Calculated properties

[ωB97M-V//r²SCAN+rVV10] methylated amorphous SiO2 (a model of SiOCH), with 2.8 Si-CH3 and 1.4 OH per nm², carrying the product of Mo(CO)6 → Mo(CO)5* + CO, H2 adsorbed, 1.45 nm² cell (remark: not checked against measurements; one patch of a glass that a learned potential made; the slab may have a lower form): molecular adsorption energy (negative if bound) = -0.11 eV
[r²SCAN+rVV10] (2×1)-O/W(110) with 1/2 ML of O at 3-fold sites, reaction MoCl5 → MoCl4* + Cl* at a full inhibitor layer of aniline (bound by aniline → C6H6N* + ½ H2; 3.5 per nm²), less one molecule per cell,, 1.70 nm² supercell (remark: not checked against measurements; a structure isn't fully relaxed): reaction energy (from the separated reactants to the adsorbed products) = -2.58 eV